Simulation summary

With r2SCAN+rVV10, we obtain for the reaction Al-O + H2O → Al-OH + H-O of one molecule with one Al-O bond in HfAl2O5 glass (at one 1.96 Å bond picked as typical, with the attacked Al bonded to 6 O, and the leaving O to 4 Al at angles of 92°, 102° and 166° to the bond) (remark: this method missed its lab check on reaction energies; a learned potential made the glass; other bonds change too; the search is unsure in glasses with a metal; the molecule falls apart with no barrier) a free energy change of the reaction at 25 °C with every gaseous species at 1 bar of 1.05 eV, a free energy change of the reaction at 400 °C with every gaseous species at 1 bar of 1.77 eV and a free energy change of the reaction at 900 °C with every gaseous species at 1 bar of 2.72 eV.